crystal, system, functional, remark, Maxwellian electron-impact ionization rate coefficient at Te = 2 eV [m³/s], Maxwellian electron-impact ionization rate coefficient at Te = 3 eV [m³/s], Maxwellian electron-impact ionization rate coefficient at Te = 5 eV [m³/s], Maxwellian electron-impact ionization rate coefficient at Te = 10 eV [m³/s]
gaseous Co(CO)4, name: tetracarbonylcobalt, binary-encounter-Bethe (BEB) theory on Hartree-Fock orbitals with an ωB97M-V threshold, not checked against measurements; Hartree-Fock's electronic state may differ from DFT's, 3.4e-16, 1.9e-15, 1.1e-14, 6.2e-14